{"compound": "B1 scandium phosphide", "system": "at 4 GPa", "method": "DFT-PBEsol", "density of states within about 0.2 eV of the Fermi level [states/eV per atom]": 0.132, "Drude plasma energy (mean over directions) [eV]": 3.437, "resistivity times mean free path, ρλ (mean over directions) [10⁻¹⁶ Ω m²]": 32.10}
{"compound": "HfWMoC₂", "space_group": "No. 160", "method": "DFT-r2SCAN", "density of states within about 0.2 eV of the Fermi level [states/eV per atom]": 0.633, "Drude plasma energy (mean over directions) [eV]": 4.864, "Drude plasma energy (in the basal plane) [eV]": 4.901, "Drude plasma energy (along c) [eV]": 4.788, "resistivity times mean free path, ρλ (mean over directions) [10⁻¹⁶ Ω m²]": 9.511, "resistivity times mean free path, ρλ (in the basal plane) [10⁻¹⁶ Ω m²]": 9.110}
{"compound": "MoP", "space_group": "P-6m2", "system": "+1.5% uniaxial strain along [1-100]", "method": "DFT-r2SCAN", "density of states within about 0.2 eV of the Fermi level [states/eV per atom]": 0.388, "mean Fermi velocity [10⁵ m/s]": 6.196, "Drude plasma energy (mean over directions) [eV]": 5.456, "resistivity times mean free path, ρλ (mean over directions) [10⁻¹⁶ Ω m²]": 11.31, "energy relative to the unstrained cell [meV/atom]": 3.032, "uniaxial stress, positive in tension [GPa]": 4.375}
{"compound": "Ta₃Ni", "space_group": "No. 221", "method": "DFT-PBEsol", "density of states within about 0.2 eV of the Fermi level [states/eV per atom]": 1.156, "mean Fermi velocity [10⁵ m/s]": 3.657}